Computed values

compound, space group, system, theory, remark, CBM effective mass [mₑ]
CsCuSe, Cmcm, -, HISS+SOC, -, 0.39
triclinic Zr2S3OI4, "P1, No. 1", -, r2SCAN+D3(BJ), -, 1.91
monoclinic W2Se3Te, "P2/m, No. 10", -, rVV10, doubtful, 0.51
monoclinic CaOBr, "C2/m, No. 12", "sheet, 1 layer", r2SCAN meta-GGA, -, 0.89